Simulation summary

r²SCAN gives AgRhS₂ in R3m a mass density of 6.28 g/cc and a cohesive energy of 3.98 eV per atom. r²SCAN gives RbCaIrH6 in P3m1 a mass density of 4.14 g/cc, an energy above the convex hull of competing phases of 29 meV atom⁻¹ and a cohesive energy of 3.21 eV per atom.